Calculated properties

ZnGeO3 (Pnma) | DD-r2SCANH with spin-orbit coupling | DD-r²SCANH direct–fundamental gap difference Eg,dir − Eg 0.00 eV
LiNbO3-type MgSnO₃ | DD-r2SCANH with spin-orbit coupling | DD-r²SCANH direct–fundamental gap difference Eg,dir − Eg 0.11 eV